Task: estimate the r2SCAN meta-GGA result for Ag2 Ca8 Pt1 (C2/m, no. 12).
Answer: color coordinate L* 84, CIELAB a* (+ red, − green) -2, b* 9 and chroma C* 9

Q: What does r2SCAN meta-GGA give for Al1 Pd2 Zn1 (P4/mmm, no. 123)?
A: The color coordinate L* is 83, the CIELAB a* (+ red, − green) is 5, the b* is 29 and the chroma C* is 30.

Task: estimate the r2SCAN meta-GGA result for Ca1 Co2 Si2 (I4/mmm, no. 139).
Answer: color coordinate L* 69, CIELAB a* (+ red, − green) 12, b* -4 and chroma C* 13

Task: estimate the r2SCAN meta-GGA result for Ni4 Ru1 W1 (F-43m, no. 216).
Answer: color coordinate L* 85, CIELAB a* (+ red, − green) 1, b* 2 and chroma C* 2

Q: What does r2SCAN meta-GGA give for LaMg2Zn2Sn2 (R-3m)?
A: The color coordinate L* is 81, the CIELAB a* (+ red, − green) is 0.00, the b* is -4 and the chroma C* is 4.

Q: What does r2SCAN meta-GGA give for PdPt4InGe (P4/mmm)?
A: The color coordinate L* is 81, the CIELAB a* (+ red, − green) is 0.00, the b* is -3 and the chroma C* is 3.

Task: estimate the r2SCAN meta-GGA result for TiNi4Rh (F-43m).
Answer: color coordinate L* 84, CIELAB a* (+ red, − green) 0.00, b* 0.00 and chroma C* 0.00

Q: What does r2SCAN meta-GGA give for Au2 Ca2 La1 (P2_1/m, no. 11)?
A: The color coordinate L* is 81, the CIELAB a* (+ red, − green) is -1, the b* is 9 and the chroma C* is 9.